MoCaN2 in Pmmn
functional: PET-OMat-S (machine-learned potential)
polycrystalline shear modulus in the Voigt-Reuss-Hill approximation: 88.08 GPa
isotropic Young's modulus in the Voigt–Reuss–Hill (VRH) scheme: 221.2 GPa
polycrystalline Poisson's ratio ν (Hill average): 0.256
longitudinal wave velocity of the polycrystalline aggregate: 7.113 km s⁻¹
polycrystalline transverse sound velocity: 4.075 km s⁻¹
Debye temperature from elastic constants: 575.6 K